Within r²SCAN+rVV10, Cs2TeS4 in C2/m is found to have an electron effective mass m_n* (density of states) of 0.71 mₑ, a N_C (300 K) of 1.5e+19 cm^-3, a CB1–CB2 separation of 0.47 eV, a hole effective mass of 1.1 mₑ, a density-of-states mass m_d* for holes of 4.8 mₑ and an effective density of states in the valence band at 300 K of 2.7e+20 cm^-3.